Calculations on SrAg₂Al₃ [P6/mmm, hexagonal] with PBEsol yield a softest optical mode frequency at q = 0 (negative if unstable) of 97.12 cm-1.
With HSE06, we obtain for TiPt₆Sn [P4/mmm, tetragonal] a softest optical mode frequency at q = 0 (negative if unstable) of 66.75 cm-1.